PbSnAs2 in P3m1 | r²SCAN | crystal density: 6.57 g/cm^3 | energy relative to the most stable decomposition products: 12 meV/atom | cohesive energy: 3.02 eV per atom | DOS at EF: 0.02 per eV per atom
K2NiF4-type Sr2CoO4 | HSE | computed energy band gap: 0.00 eV